Relaxed structures from a DFT study of the ligand transfer F* + BCl3 → Cl* + BFCl2, which hands Cl to a top In atom (originally bonded to 6 F) on InF3(01-12)

They can include metastable forms and reference structures, such as a clean host or a free molecule. Learned potentials proposed many of the starting structures, and made any amorphous part.

A slab (BCl3F72In24), relaxed in r2SCAN+rVV10 with the first 24 atoms held:
100
Lattice="11.4597 0 0 5.7299 10.2496 0 0 0 27.5" pbc="T T F"
F 4.925 1.24 6.003
F 10.655 1.24 6.003
F 7.801 6.435 6
F 13.531 6.436 6
F 10.554 8.828 6.565
F 16.284 8.828 6.565
F 7.689 9.105 6.56
F 13.419 9.105 6.56
F 5.389 3.709 6.727
F 11.118 3.709 6.727
F 2.524 3.971 6.723
F 8.254 3.971 6.723
In 0.406 0.037 7.272
In 6.136 0.037 7.272
F 1.966 1.437 7.312
F 7.696 1.437 7.312
In 3.796 2.465 7.317
In 9.526 2.465 7.317
In 6.662 5.218 7.319
In 12.392 5.218 7.319
F 4.825 6.239 7.313
F 10.555 6.239 7.314
In 9 7.645 7.278
In 14.73 7.645 7.277
F 4.739 1.006 8.488
F 10.454 0.991 8.478
F 7.556 6.721 8.46
F 13.279 6.734 8.457
F 9.632 8.363 9.129
F 15.347 8.4 9.117
F 6.743 9.574 9.134
F 12.495 9.589 9.141
F 3.708 3.35 9.188
F 9.453 3.339 9.2
F 6.63 4.295 9.181
F 12.338 4.33 9.198
F 5.85 6.764 10.497
F 2.991 0.865 10.592
F 8.731 0.876 10.592
F 8.785 5.917 10.614
F 14.492 5.931 10.608
F 11.594 6.791 10.559
F 5.96 1.755 10.735
F 11.687 1.755 10.69
In 4.085 2.556 11.08
In 9.825 2.557 11.104
In 6.942 5.097 11.09
In 12.661 5.106 11.123
In 15.532 7.649 11.052
In 9.793 7.653 11.099
In 6.928 10.231 11.115
In 12.678 10.231 11.13
F 5.078 4.311 11.531
F 7.937 8.47 11.502
F 10.818 4.299 11.593
F 13.739 8.519 11.608
F 16.591 9.337 11.627
F 10.869 9.355 11.593
F 2.315 3.453 11.666
F 8.057 3.455 11.69
F 4.216 1.835 13.033
F 10.042 1.79 13.037
F 7.228 5.873 13.008
F 12.975 5.899 13.036
F 4.418 6.846 12.95
F 10.122 6.837 12.996
F 1.375 0.655 13.083
F 7.228 0.654 13.093
F 6.28 3.46 13.676
F 12.09 3.477 13.758
F 9.129 9.195 13.798
F 14.897 9.175 14.23
F 11.9 8.689 14.51
F 6.324 8.602 14.65
F 9.16 3.961 14.775
F 3.401 4.169 14.836
In 7.296 4.869 14.836
In 10.632 2.495 14.902
In 4.785 2.621 14.873
In 12.949 5.012 14.916
In 4.524 7.561 14.867
In 10.108 7.694 14.885
In 7.695 10.173 14.939
In 13.276 10.2 15.019
F 8.504 6.434 15.424
F 5.824 0.981 15.54
F 3.066 1.611 15.503
F 5.693 6.04 15.51
F 14.214 6.618 15.472
F 8.958 1.408 15.577
F 11.389 6.228 15.561
F 11.758 0.93 15.653
F 6.186 3.611 16.146
F 11.843 3.706 16.19
Cl 9.057 9.037 16.74
F 15.967 8.663 16.757
Cl 13.307 9.219 17.294
B 15.216 8.777 17.968
F 15.598 9.846 18.653
Cl 15.083 7.214 18.823

A slab (BCl3F72In24), relaxed in r2SCAN+rVV10 with the first 24 atoms held:
100
Lattice="11.4597 0 0 5.7299 10.2496 0 0 0 27.5" pbc="T T F"
F 4.925 1.24 6.003
F 10.655 1.24 6.003
F 7.801 6.435 6
F 13.531 6.436 6
F 10.554 8.828 6.565
F 16.284 8.828 6.565
F 7.689 9.105 6.56
F 13.419 9.105 6.56
F 5.389 3.709 6.727
F 11.118 3.709 6.727
F 2.524 3.971 6.723
F 8.254 3.971 6.723
In 0.406 0.037 7.272
In 6.136 0.037 7.272
F 1.966 1.437 7.312
F 7.696 1.437 7.312
In 3.796 2.465 7.317
In 9.526 2.465 7.317
In 6.662 5.218 7.319
In 12.392 5.218 7.319
F 4.825 6.239 7.313
F 10.555 6.239 7.314
In 9 7.645 7.278
In 14.73 7.645 7.277
F 4.731 0.993 8.483
F 10.457 0.993 8.479
F 7.555 6.722 8.46
F 13.284 6.729 8.458
F 9.629 8.364 9.132
F 15.344 8.396 9.122
F 6.749 9.584 9.138
F 12.496 9.56 9.122
F 3.713 3.345 9.192
F 9.454 3.342 9.198
F 6.623 4.305 9.186
F 12.34 4.332 9.2
F 5.847 6.774 10.51
F 2.996 0.873 10.608
F 8.729 0.886 10.574
F 8.785 5.925 10.623
F 14.493 5.94 10.622
F 11.593 6.799 10.559
F 5.951 1.765 10.699
F 11.686 1.764 10.701
In 4.085 2.566 11.095
In 9.821 2.563 11.107
In 6.94 5.107 11.094
In 12.658 5.111 11.124
In 9.793 7.66 11.105
In 15.528 7.661 11.067
In 6.93 10.24 11.121
In 12.67 10.24 11.083
F 7.94 8.48 11.518
F 5.082 4.315 11.557
F 10.812 4.309 11.591
F 13.734 8.542 11.609
F 10.872 9.365 11.588
F 16.586 9.356 11.621
F 2.312 3.459 11.672
F 8.048 3.456 11.681
F 7.18 0.7 13.032
F 10.023 1.811 13.049
F 7.233 5.871 13.013
F 12.966 5.905 13.034
F 4.418 6.884 12.971
F 10.138 6.875 13.011
F 1.379 0.655 13.093
F 4.233 1.849 13.051
F 6.306 3.444 13.706
F 12.078 3.489 13.76
F 9.147 9.224 13.823
F 14.897 9.209 14.197
F 11.923 8.715 14.622
F 6.314 8.62 14.687
F 9.158 3.987 14.798
F 3.395 4.165 14.842
In 7.554 0.007 14.932
In 10.625 2.518 14.917
In 4.794 2.629 14.899
In 7.287 4.887 14.854
In 12.946 5.02 14.918
In 4.505 7.593 14.898
In 10.104 7.712 14.912
In 7.691 10.182 14.958
F 8.488 6.459 15.43
F 14.186 6.636 15.447
F 3.088 1.606 15.523
F 5.674 6.05 15.499
F 11.749 0.949 15.648
F 5.881 1.005 15.588
F 8.924 1.438 15.552
F 11.368 6.223 15.551
F 6.174 3.636 16.17
F 11.848 3.717 16.197
F 15.838 8.596 16.799
Cl 9.047 9.047 16.763
F 13.631 9.263 16.809
B 14.747 8.956 17.711
Cl 9.5 0.192 18.606
Cl 14.293 7.522 18.7

A slab (ClF71In24), relaxed in r2SCAN+rVV10 with the first 24 atoms held:
96
Lattice="11.4597 0 0 5.7299 10.2496 0 0 0 27.5" pbc="T T F"
F 4.925 1.24 6.003
F 10.655 1.24 6.003
F 7.801 6.435 6
F 13.531 6.436 6
F 10.554 8.828 6.565
F 16.284 8.828 6.565
F 7.689 9.105 6.56
F 13.419 9.105 6.56
F 5.389 3.709 6.727
F 11.118 3.709 6.727
F 2.524 3.971 6.723
F 8.254 3.971 6.723
In 0.406 0.037 7.272
In 6.136 0.037 7.272
F 1.966 1.437 7.312
F 7.696 1.437 7.312
In 3.796 2.465 7.317
In 9.526 2.465 7.317
In 6.662 5.218 7.319
In 12.392 5.218 7.319
F 4.825 6.239 7.313
F 10.555 6.239 7.314
In 9 7.645 7.278
In 14.73 7.645 7.277
F 4.725 0.991 8.482
F 10.463 0.997 8.484
F 7.561 6.716 8.464
F 13.287 6.72 8.462
F 9.626 8.369 9.129
F 15.356 8.372 9.126
F 6.77 9.587 9.13
F 12.492 9.578 9.124
F 3.717 3.341 9.197
F 9.447 3.333 9.202
F 6.615 4.303 9.185
F 12.349 4.305 9.188
F 5.837 6.77 10.518
F 11.572 6.761 10.521
F 3.001 0.872 10.612
F 8.739 0.865 10.619
F 8.785 5.917 10.627
F 14.516 5.908 10.615
F 5.959 1.761 10.697
F 11.682 1.755 10.734
In 4.093 2.562 11.098
In 9.817 2.562 11.114
In 6.935 5.108 11.091
In 12.672 5.101 11.099
In 9.799 7.65 11.093
In 15.515 7.65 11.091
In 6.941 10.23 11.116
In 12.665 10.233 11.1
F 7.953 8.476 11.529
F 13.651 8.457 11.484
F 5.09 4.303 11.579
F 10.821 4.305 11.581
F 16.6 9.343 11.582
F 10.861 9.357 11.593
F 2.317 3.447 11.68
F 8.041 3.456 11.67
F 4.275 1.809 13.042
F 7.23 5.903 12.999
F 12.987 5.894 13.011
F 4.411 6.872 12.999
F 10.179 6.906 13.01
F 1.379 0.611 13.106
F 7.113 0.643 13.072
F 9.961 1.849 13.082
F 6.344 3.466 13.72
F 12.047 3.468 13.736
F 14.886 9.221 13.717
F 9.14 9.215 13.866
F 3.395 4.038 14.784
F 11.988 8.702 14.829
In 4.877 2.556 14.886
In 10.585 2.58 14.93
F 9.057 4.001 14.9
In 7.197 4.989 14.866
In 12.976 4.959 14.87
In 4.331 7.733 14.887
In 10.136 7.71 14.923
F 6.161 8.754 14.894
In 13.469 10.174 14.918
In 7.684 10.191 14.988
F 8.46 6.518 15.413
F 5.603 6.221 15.479
F 11.362 6.165 15.482
F 14.202 6.498 15.495
F 6.119 1.043 15.611
F 8.996 1.421 15.632
F 3.217 1.512 15.567
F 11.821 1.078 15.672
F 6.077 3.749 16.179
F 11.853 3.736 16.2
F 14.682 8.98 16.197
Cl 9.046 9.015 16.797
